Computed values

Q: What does WC give for BaSrSb2O4Cl2 (space group Amm2) (remark: doubtful: it includes the strain energy of another functional's geometry)?
A: The energy relative to the composition-weighted average of SrSbO2Cl and BaSbO2Cl in their Cmcm forms is 4.199 meV per atom.